With r2SCAN+U, we obtain for the (111) surface of Cd2V2O7 (Fd-3m) a surface energy σ of 0.7 J/m^2.
With r²SCAN, we obtain for the (101) face of BaYHO₂ (#123) (remark: perhaps lowered by a distortion) a surface energy σ of 0.7 J/m^2.
Calculations on the (100) face of Sr₃₂PbGe₇N₃₂ (#5) with r²SCAN yield a surface energy σ of 1.0 J/m^2.
With PBEsol, we obtain for the (211) face of Ba₂IrTaO₆ (barium iridium tantalum oxide) (#225) a surface energy σ of 1.5 J/m^2.
With r²SCAN, we obtain for the (121) face of ordered ZnSn₀.₅Si₀.₅As₂ (#82) a surface energy σ of 0.8 J/m^2.
With r²SCAN, we obtain for the (001) face of GaZr₂SbTe₂ (#115) a surface energy σ of 0.2 J/m^2.
With r²SCAN, we obtain for the (01-12) surface of CoAlO3 (R3c) (no spin) (remark: may be polar) a surface energy σ of 1.9 J/m^2.
Calculations on the (121) face of Sr₄ThO₂(O₂)₄ (#87) with r²SCAN yield a surface energy σ of 0.5 J/m^2.
With r²SCAN, we obtain for the (111) face of Cs₂CuPdCl₅ (cesium copper palladium chloride) (#123) (remark: perhaps lowered by a distortion) a surface energy σ of 0.1 J/m^2.
With r2SCAN+rVV10, we obtain for the (201) face of In₂SnBi intermetallic (#99) a surface energy σ of 0.5 J/m^2.
Calculations on the (001) face of Cs₂BaSiO₄ (#64) with r²SCAN yield a surface energy σ of 0.4 J/m^2.
With r²SCAN, we obtain for the (110) surface of Os2GaAl3 (C2) (remark: may be polar) a surface energy σ of 2.2 J/m^2.